Computed values

Ta₂W₃C₂N₃ [No. 156] by PET-OMAD-S (machine-learned potential) (remark: without LO-TO splitting) => highest optical phonon frequency at Γ 708 1/cm
matlockite-type BaFI [P4/nmm] by PW91 => electron effective mass 0.50 m_e